Q: What does r2SCAN give for neutral V_Mg (11-fold site) in Mg₅RhAg intermetallic (space group P4/mmm) (28-atom cell, from the pure elements)?
A: The formation enthalpy is 0.6 eV.

Q: What does SevenNet-0 (machine-learned potential) give for neutral V_Ge (next to 4 Ir and 5 Ni) in IrNi₃Ge₂ (iridium nickel germanide) (space group Pmc2₁) (24-atom cell, from the pure elements)?
A: The formation enthalpy is 2.0 eV.

Q: What does HSE06 give for neutral Sr_Ti in Sr₃TaTi₂O₉ (strontium tantalum titanium oxide) (space group P3̄m1) (45-atom cell, from the pure elements) (remark: doubtful: it includes the strain energy of another functional's geometry)?
A: The formation enthalpy is 3.1 eV.

Task: estimate the r2SCAN result for neutral V_Pd (site 2 of 2) in Mg₄Pd₃Au intermetallic (space group R3̄m) (32-atom cell, from the pure elements).
Answer: formation enthalpy 1.3 eV

Task: estimate the PET-OMAD-S (machine-learned potential) result for neutral V_In in In₂AlPAs₂ (space group I4̄m2) (30-atom cell, from the pure elements).
Answer: formation enthalpy 3.6 eV

Q: What does HSE06 give for a neutral Ge vacancy (next to 2 Ge, 1 Si and 1 Sn) in Sn4Ge3Si9 (space group Pm) (32-atom cell, from the pure elements) (remark: doubtful: it includes the strain energy of another functional's geometry)?
A: The formation enthalpy is 2.3 eV.

Q: What does PBEsol give for neutral Cᵢ in MnPd₃ intermetallic (space group P6₃/mmc) (24-atom cell, Pd-rich)?
A: The formation enthalpy is 0.8 eV.

Q: What does PET-MAD-S 1.6 (machine-learned potential) give for neutral V_La in La₂YSb₂ (lanthanum yttrium antimonide) (space group P4/mbm) (30-atom cell, from the pure elements)?
A: The formation enthalpy is 2.4 eV.